[r2SCAN] TaRhGe (space group P-6m2): volume-normalised absorption cross-section of a small spherical particle in water over 400–700 nm = 8.1 μm²/μm³, volume-normalised absorption cross-section of a small spherical particle in water over 700–1350 nm = 2.8 μm²/μm³
[r2SCAN] HfIrCu4 (space group F-43m): volume-normalised absorption cross-section of a small spherical particle in water over 400–700 nm = 12 μm²/μm³, volume-normalised absorption cross-section of a small spherical particle in water over 700–1350 nm = 5.4 μm²/μm³
[r2SCAN] Mn3Zn5 (space group Cmmm): volume-normalised absorption cross-section of a small spherical particle in water over 400–700 nm = 14 μm²/μm³, volume-normalised absorption cross-section of a small spherical particle in water over 700–1350 nm = 4.5 μm²/μm³
[r2SCAN] LaIr3Al2 (space group P6/mmm): volume-normalised absorption cross-section of a small spherical particle in water over 400–700 nm = 20 μm²/μm³, volume-normalised absorption cross-section of a small spherical particle in water over 700–1350 nm = 4.5 μm²/μm³
[r2SCAN+rVV10] Ni5AlTe2 (space group I4/mmm): volume-normalised absorption cross-section of a small spherical particle in water over 400–700 nm = 21 μm²/μm³, volume-normalised absorption cross-section of a small spherical particle in water over 700–1350 nm = 3.7 μm²/μm³
[r2SCAN] HfTiZn6 (space group P-6m2): volume-normalised absorption cross-section of a small spherical particle in water over 400–700 nm = 14 μm²/μm³, volume-normalised absorption cross-section of a small spherical particle in water over 700–1350 nm = 5.1 μm²/μm³
[r2SCAN] Mg2HfPt9 (space group P4/mmm): volume-normalised absorption cross-section of a small spherical particle in water over 400–700 nm = 9.6 μm²/μm³, volume-normalised absorption cross-section of a small spherical particle in water over 700–1350 nm = 5.1 μm²/μm³
[r2SCAN] Sr3Zn4Ga2 (space group C2/m): volume-normalised absorption cross-section of a small spherical particle in water over 400–700 nm = 37 μm²/μm³, volume-normalised absorption cross-section of a small spherical particle in water over 700–1350 nm = 5.0 μm²/μm³
[r2SCAN] B2 YCd: volume-normalised absorption cross-section of a small spherical particle in water over 400–700 nm = 18 μm²/μm³, volume-normalised absorption cross-section of a small spherical particle in water over 700–1350 nm = 6.2 μm²/μm³
[r2SCAN+rVV10] K3CeSn2Se6 (space group C2/m): volume-normalised absorption cross-section of a small spherical particle in water over 400–700 nm = 6.1 μm²/μm³, volume-normalised absorption cross-section of a small spherical particle in water over 700–1350 nm = 6.5 μm²/μm³
[r2SCAN] Ca2ScPt3Ge4 (space group P-4m2): volume-normalised absorption cross-section of a small spherical particle in water over 400–700 nm = 21 μm²/μm³, volume-normalised absorption cross-section of a small spherical particle in water over 700–1350 nm = 8.0 μm²/μm³
[r2SCAN] Zr7Ir2Te2 (space group Imm2): volume-normalised absorption cross-section of a small spherical particle in water over 400–700 nm = 15 μm²/μm³, volume-normalised absorption cross-section of a small spherical particle in water over 700–1350 nm = 5.2 μm²/μm³
[r2SCAN] Fe2Ni (space group Immm): volume-normalised absorption cross-section of a small spherical particle in water over 400–700 nm = 15 μm²/μm³, volume-normalised absorption cross-section of a small spherical particle in water over 700–1350 nm = 5.7 μm²/μm³
[r2SCAN] Sc3IrPd2Sn3 (space group P-62m): volume-normalised absorption cross-section of a small spherical particle in water over 400–700 nm = 12 μm²/μm³, volume-normalised absorption cross-section of a small spherical particle in water over 700–1350 nm = 3.9 μm²/μm³
[r2SCAN] Sc2Ni3Si4 (space group Cmce): volume-normalised absorption cross-section of a small spherical particle in water over 400–700 nm = 15 μm²/μm³, volume-normalised absorption cross-section of a small spherical particle in water over 700–1350 nm = 5.1 μm²/μm³
[r2SCAN] YAu3 (space group Fm-3m): volume-normalised absorption cross-section of a small spherical particle in water over 400–700 nm = 39 μm²/μm³, volume-normalised absorption cross-section of a small spherical particle in water over 700–1350 nm = 2.1 μm²/μm³
[r2SCAN] Hf2In (space group I4/mmm): volume-normalised absorption cross-section of a small spherical particle in water over 400–700 nm = 12 μm²/μm³, volume-normalised absorption cross-section of a small spherical particle in water over 700–1350 nm = 4.8 μm²/μm³
[r2SCAN] Sr2Ag3In (space group Cm): volume-normalised absorption cross-section of a small spherical particle in water over 400–700 nm = 30 μm²/μm³, volume-normalised absorption cross-section of a small spherical particle in water over 700–1350 nm = 5.6 μm²/μm³
[r2SCAN] ErS (space group Fm-3m): volume-normalised absorption cross-section of a small spherical particle in water over 400–700 nm = 71 μm²/μm³, volume-normalised absorption cross-section of a small spherical particle in water over 700–1350 nm = 1.6 μm²/μm³
[r2SCAN] Ta4ZnSiC2 (space group P-6m2): volume-normalised absorption cross-section of a small spherical particle in water over 400–700 nm = 14 μm²/μm³, volume-normalised absorption cross-section of a small spherical particle in water over 700–1350 nm = 4.5 μm²/μm³
[r2SCAN+rVV10] Nb2PdTe6 (space group C2/m): volume-normalised absorption cross-section of a small spherical particle in water over 400–700 nm = 12 μm²/μm³, volume-normalised absorption cross-section of a small spherical particle in water over 700–1350 nm = 3.7 μm²/μm³
[r2SCAN] In2Ta2NbSe6 (space group R32): volume-normalised absorption cross-section of a small spherical particle in water over 400–700 nm = 8.6 μm²/μm³, volume-normalised absorption cross-section of a small spherical particle in water over 700–1350 nm = 3.2 μm²/μm³
[r2SCAN] ScPtZnAl (space group F-43m): volume-normalised absorption cross-section of a small spherical particle in water over 400–700 nm = 18 μm²/μm³, volume-normalised absorption cross-section of a small spherical particle in water over 700–1350 nm = 2.5 μm²/μm³
[r2SCAN] Sr2Au5Zn5 (space group Pmmm): volume-normalised absorption cross-section of a small spherical particle in water over 400–700 nm = 28 μm²/μm³, volume-normalised absorption cross-section of a small spherical particle in water over 700–1350 nm = 3.2 μm²/μm³